Calculated properties

| Crystal | Space group | Case | Theory | Remark | Result |
|---|---|---|---|---|---|
| vitreous Y2Si2O7 | - | reaction Si-O + NH3 → Si-NH2 + H-O of one molecule with one Si-O bond, lowest value found among bonds of this type | r2SCAN on r2SCAN+rVV10 geometries | barely checked against measurements; a learned potential made the glass; probably about 0.2 eV too low, to judge by coupled cluster on molecules; the search is unsure in glasses with a metal; the attacked bond doesn't fully break | transition-state energy (relative to the free gas and the empty glass) 0.69 eV |
| homogeneous gas-phase ligand-transfer reaction WOF4 + SiH3N(CH3)2 → WO(N(CH3)2)F3 + SiH3F | - | - | transition-state theory with Eckart tunneling on PBE0-D3(BJ)//ωB97X-D3(BJ) (ωB97X-V for some structures) | not checked against measurements; overstated, as the saddle lies below the reactants | log10 of the rate constant in cm³ molecule⁻¹ s⁻¹ (100 °C, high-pressure limit) -14.0; log10 of the rate constant in cm³ molecule⁻¹ s⁻¹ (200 °C, high-pressure limit) -14.4; log10 of the rate constant in cm³ molecule⁻¹ s⁻¹ (300 °C, high-pressure limit) -14.6; log10 of the rate constant in cm³ molecule⁻¹ s⁻¹ (400 °C, high-pressure limit) -14.7 |
| reaction Ir(acac)(CO)2(g) + 27/4 O2(g) → Ir(s) + 7 CO2(g) + 7/2 H2O(g) | - | acac: acetylacetonate | ωB97M-V with measured sublimation enthalpies | this method missed its lab check | reaction enthalpy at 298 K -29.81 eV |
| tetragonal (P42/nmc) Hf0.5Zr0.5O2 with Se on 1.56% of the anion sites | - | stress-free, one quasi-random Hf16Zr16O63Se cell | r2SCAN+rVV10 | the tetragonal cell is distorted, and is tetragonal only on average | effective coordination number of Hf 6.4; mean bond length of Hf 2.132 Å; effective coordination number of Zr 6.2; mean bond length of Zr 2.136 Å; effective coordination number of O 3.2; mean bond length of O 2.135 Å |
| gas-phase dissociative ionization e⁻ + GeH3(NMe2) → GeH3 + NMe2⁺ (rearranged) + 2 e⁻ | - | - | CCSD(T)//ωB97X-D3(BJ) | not checked against measurements | thermochemical threshold energy at 0 K 8.82 eV |
| amorphous In-Zn oxide (In:Zn = 1:2) | - | H atom (neighbours Zn at 1.68 Å (which has 3 O), In at 1.86 Å (4 O); nearest O at 2.72 and 2.79 Å) at an O vacancy holding two H (charge 0; as two H on metals; the missing O was bonded to 2 In and 1 Zn; nearest metals Zn at 1.8 Å, In at 1.9 Å, In at 2.4 Å, In at 3.1 Å and Zn at 3.6 Å) | DFT (r2SCAN) | such values missed their lab check, which had only other elements; a learned potential made the glass | quadrupole coupling C_Q of ²H 0.050 MHz; field-gradient asymmetry η 0.76 |
| Ni at the Cu(111)/α-quartz SiO2(0001) coincidence interface with O-terminated SiO2 | - | area per solute 0.66 nm², supercell with 4:1 surface cells, rotation angle 0°, in-plane strains in SiO2 of 2.8% and 2.8% | DFT-PBEsol | the same calculation in r2SCAN missed its lab check; an idealized interface, with no sites tried inside the SiO2; the conductor would break within itself first; the bare oxygen-rich face may have a lower form | Rice-Wang change in the work of separation per solute atom (negative if embrittling) (solute on the Cu fracture surface) -0.06 eV |
| beta-Ga2O3 | C2/m | Hf on Ga's site next to Li on Ga's site, charge 0, spin 1/2, on the Ga site with 6 O at a mean 2.00 Å and the Ga site with 6 O at a mean 2.00 Å, about C1 symmetry, nucleus: Li with 6 O at 1.98 to 2.15 Å, part of the defect, 2.13 Å from the atom with the most spin | PBEsol on HSE06 geometries | - | isotropic ⁷Li hyperfine coupling a -1.50 MHz; axial ⁷Li hyperfine coupling b (A∥ = a + 2b) 1.45 MHz; quadrupole coupling eQVzz/h of ⁷Li 0.10 MHz; net spin on the atom (in its Voronoi cell) -0.002 electrons |
| amorphous gallium zinc oxide with an atomic Ga:Zn ratio of 5:1 | - | O atom (bonded to 2 Ga and 1 Zn; 3.16 Å from the defect) at an O vacancy holding one H (charge -1; as H on metal; the missing O was bonded to 3 Ga; nearest metals Ga at 1.6 Å, Ga at 1.7 Å, Ga at 2.1 Å, Ga at 3.2 Å and Ga at 3.6 Å) | LAK on r2SCAN geometries | such values missed their lab check; a learned potential made the glass; metals trap two of the electrons | quadrupole coupling C_Q of ¹⁷O 4.17 MHz |
| (NH2 + H)/AlN(10-10) at full coverage (one NH2 atop each surface Al, one H atop each surface N) | - | band of the rock of NH2 bonded to Al (the lower in wavenumber of 2 such; 2 modes per cell) at the reacting site after the step N-H* + HfCl4 → N-HfCl3* + HCl, cell covering 0.9 square nanometres | DFT-PBEsol | not checked against measurements; the product may have lower forms; less sure, as it couples to atoms that were held; rough, from few k-points | infrared intensity (per cell, summed over both in-plane directions) 590 km/mol |
| Al2Sc | No. 227 | oxygen interstitial defect paired with an aluminum-site vacancy | DFT (r2SCAN) | - | relaxation volume (192-site supercell) 2.5 Å³; distance from the defect atom to the nearest Al atom 1.82 Å; distance from the O defect atom to the center of the vacant site 1.76 Å |
| 6-layer stack of BN in Ab Bc Ca Ab Bc Ab stacking | - | bottom-up stacking notation, uppercase anions | optB86b-vdW | not checked against measurements | lattice constant (fixed at the lone layer's) 2.510 Å; electrostatic potential step (vacuum above minus below) 438.2 mV; out-of-plane 2D polarization (positive upward) 3.88 pC/m |
| pre-reaction adduct in the vapor-phase ligand substitution ReCl5 + SiH3N(CH3)2 → Re(N(CH3)2)Cl4 + SiH3Cl | - | triplet multiplicity | ωB97M-V//ωB97X-D3(BJ) | not checked against measurements; strong spin-orbit coupling is left out | enthalpy at 298 K relative to the separated reactants -83.1 kJ/mol |
| Ru2Al3 | I4/mmm | Cu migration by the vacancy mechanism, on Ru's site, paired with a vacancy of Ru, rich limits set by the pure elements or spontaneous vacancies, ignoring other compounds | PBEsol on r2SCAN geometries | the same calculation in r2SCAN missed its lab check; an upper bound; diffusion in real samples may be far faster | activation energy of diffusion with equilibrium vacancies (Ru-rich) 5.39 eV; activation energy of diffusion with equilibrium vacancies (Al-rich) 3.72 eV |
| a bilayer of ZrSSe (Se-Zr-S from the bottom) on PtSe2 in AbC BcA stacking | - | sites lettered from the bottom, anions in capitals, strained to a common lattice | rev-vdW-DF2 | not checked against measurements | electrostatic potential step (vacuum above minus below) 12.4 mV; interlayer shear mode of rigid layers 12.2 cm-1; interlayer breathing mode of rigid layers 30.4 cm-1 |
| the aqueous cleavage of the Si-O bond of SiF-O at a corner of the prism Si6O9, on the edge between its two triangles, whose other corners bear H (a cluster model of SiO2) by HF | - | 3 further explicit waters, etchant at 1 mol/L, associative path | PBE0-D3(BJ)/SMD//B3LYP-D4 | this method missed its lab check; the change with temperature is unreliable | log10 of the Eyring rate per bond in s⁻¹ (80 °C, 1 mol/L of etchant) 3.0 |